DFT results

| crystal | symmetry | case | method | remark | result |
|---|---|---|---|---|---|
| cubic perovskite MgRbH3 | - | neutral H monovacancy (V(H)), pure-element reservoirs, 40-atom supercell | r2SCAN | doubtful: it includes the strain energy of another functional's geometry | ΔEf 1.45 eV |
| VAsBr | P3m1, #156 | two-dimensional structure, 1-layer slab | LDA (VWN) | - | calculated band gap Eg 0.00 eV |
| ZnMgTe2 | P-4m2, #115 | - | PBE | - | density 4.479 g/cc; mean nearest-neighbor separation 2.724 Å; average distance from Mg to its 4 nearest neighbors 2.801 Å; average distance from Zn to its 4 nearest neighbors 2.698 Å |
| WMoS4 | Cm | sheet, 2 layers | LDA | doubtful | ionization potential (IP) 5.36 eV |
| SnSiGe2 | P63mc, #186 | (10-10) surface plane, 7.1 Å slab, dangling bonds saturated with H | PBE | - | CBM depth below vacuum 3.76 eV |
| TlScS2 | P63/mmc, #194 | (11-20) surface plane, 5.7 Å thin film | PBE | - | ionization potential (IP) 4.42 eV |
| InAlGa10P10As2 | P1, #1 | P-site Ge (Ge(P)) (site 9 of 10), 1 in every 10 substituted | PET-MAD-S 1.6 (machine-learned potential) | - | substitution energy E_sub 1.11 eV |
| HCdOCl | P63mc, #186 | (11-20) surface plane, 9.1 Å thin film | LDA | - | CBM depth below vacuum 4.52 eV |
| Al4TaTi | Imma, #74 | Al-site Sn (Sn(Al)) (site 2 of 4), 1 in every 16 substituted | PBE | - | N(E) within ~0.4 eV of EF 0.501 states/eV per atom |
| CuNa2O2 | Immm, #71 | (010) surface plane, 6.8 Å thin film | PBE | doubtful | N(E) within ~0.2 eV of EF 0.288 states/eV per atom; spin polarization near EF -6.77 % |
| BiSbSeTe2 | R3m | - | PET-MAD-S 1.6+D3(BJ) (machine-learned potential) | - | C44 21.88 GPa; Poisson's ratio (Voigt–Reuss–Hill average) 0.250 |
| PdTiSi2 | P21/m, #11 | (010) surface plane, 5.3 Å thin film | r2SCAN | - | N(E) within ~0.2 eV of EF 0.575 states/eV per atom |